Computed values

Formula; Symmetry; System; Method; Remark; Result; experiment
BiSb3Se2Te4; Cm; -; MACE-MPA-0 (machine-learned potential); -; bulk elastic modulus 18 GPa; -
YAgTe2; P-421m; (100) surface, thickness t = 6.9 Å; PBE; -; EA 3.92 eV; -
L12 LaSn3; -; Ce on the La site, substitution level 1/8; r²SCAN; -; substitution energy 0.24 eV; -
Cd4As2S; P3m1; (11-20) surface, 11.1 Å film; PBEsol; -; "mean nearest-neighbour distance 2.507 angstrom; separation of the film's two opposite outermost atomic planes 9.651 angstrom; smallest interatomic separation 2.383 angstrom"; -
Pb3Se2Te; P21/m; (010) surface, thickness t = 6.6 Å; r²SCAN; -; ionisation energy 4.64 eV; -
CrNbSeS3; -; nanosheet; PBEsol; -; magnetic moment per atom 0.39 μB per atom; -
TiNbCo4; F-43m; Sc substituting for Nb, 1 in 4; SevenNet-l3i5 (machine-learned potential); -; substitution energy -0.45 eV; -
In2Ga4P3Sb3; Pmm2; neutral Sb monovacancy (site 2 of 2), relative to the pure elements, supercell of 24 atoms; PBE+D4; doubtful: it includes the strain energy of another functional's geometry; defect formation enthalpy ΔH_f 1.73 eV; -
C15 ScIr2; Fd-3m; Lu on the Sc site, substitution level 1/8; PBE; -; mean density of states in a window of roughly ±0.4 eV centred on E_F 0.792 states/eV per atom; -
clinopyroxene MgGeO3; C2/c; (001) surface, thickness t = 5.1 Å; vdW-DF2; -; EA 4.10 eV; -
ordered BiSbSe1.5S0.5Te; Pm; -; PBE+D3(BJ); -; ΔE_f -0.25 eV atom⁻¹; -
ordered Ge0.5Si0.5O2; P21/c; -; HSE06; -; "calculated largest energy gap near the Fermi level 4.628 eV; calculated energy of the lowest unoccupied state relative to the highest occupied state 4.628 eV"; -
ordered Hf0.5Ti0.5O2; P21212; -; HSE06; -; calculated energy gap 4.28 eV; Hf0.5Ti0.5O2 (orthorhombic, Pbcn): optical gap 3.42 eV (film, annealed, indirect allowed transition, XPS Hf:Ti 0.38:0.62, optical absorption)
MgLa6In; Cm; (010) surface, thickness t = 9.4 Å; PBE; -; mean density of states in a window of roughly ±0.2 eV centred on E_F 1.508 states/eV per atom; -
NbSi3C4; P3m1; V substituting for Nb, 1 in 4; PET-OMat-S (machine-learned potential); -; substitution energy -0.42 eV; -
InGaNSb; P3m1; (11-20) surface, thickness t = 5.8 Å; vdW-DF-C09; doubtful; mean density of states in a window of roughly ±0.2 eV centred on E_F 0.077 states/eV per atom; -